Calculated properties

Calculations on Sr2HgI4 (space group R-3m) with DD-r2SCANH yield a calculated bandgap of 5.20 eV.
Calculations on Zr8Se3S (space group Imm2) with HSEsol yield a calculated bandgap of 0.00 eV.
With WC, we obtain for Li6SbAs (space group P-6m2) (1 + 1 superlattice) a calculated bandgap of 0.38 eV.
Calculations on Ta2Si (space group I4/mcm) (+2.4% biaxial strain in the (110) plane, other dimensions held) with hybrid DFT (HSE06) yield a calculated bandgap of 0.00 eV. Experimentally, unstrained Ta2Si (I4/mcm) has a band gap of 0 eV (metallic, no gap).
With HISS, we obtain for epsilon-Cu3Sn (space group Pmmn) a calculated bandgap of 0.00 eV. When Cu3Sn (phase not stated) is measured, the band gap is 0 eV (a metal, no gap).
Calculations on InGa (space group #63) (on the lattice of InAl) with GAM yield a calculated bandgap of 0.00 eV.
With hybrid DFT (HSE06), we obtain for GaPSSe₃ (space group #1) (on the lattice of GaAsSSe3) a calculated bandgap of 2.84 eV.
With hybrid DFT (HSE06), we obtain for 8H-ZnS (space group P63mc) (-3.6% biaxial strain in the (10-10) plane, other dimensions held) a calculated bandgap of 3.59 eV. As measured, unstrained ZnS (8H, P63mc) has a band gap of 3.83 eV.